Simulation summary

We ran HSE06-D3(BJ)//r2SCAN+rVV10 with a CCSD(T) cluster correction on the etch step (*O)3Si(OH) + HF(g) → (*O)2SiF(OH) + *OH (HF breaking the Si-O back bond) on amorphous SiO2 carrying 2.1 O-bound trimethylsilyl groups and 2.1 OH on each square nanometer (at the Si that starts bonded to O at 1.60, O at 1.61, O at 1.62 and O at 1.65 Å, whose 1.60 Å bond breaks, 1.45 nm² cell) (remark: not checked against measurements; one patch of a glass that a learned potential made; one site of one small amorphous model) and found that its adsorption energy E_ads before reaction (negative = exothermic) is -0.38 eV and its E(product) − E(separated reactants) is 0.62 eV.
When the reaction Si3H8(g) + H* → Si2H5* + SiH4(g) (exchange with a surface group; the molecule's Si atom gives one of its own H atoms to the leaving group, and takes the surface's) at a surface Si atom on Si(001)-2x1:H (2.36 nm² cell) is calculated with r2SCAN+rVV10 (remark: not checked against measurements), the E_ads before reaction (negative = bound) is -0.42 eV, the reaction energy from separated reactants to separated products is -0.36 eV, the energy of reaction from isolated reactants to adsorbed products, before any product desorbs is -0.52 eV and the E_des of the gaseous product is 0.16 eV.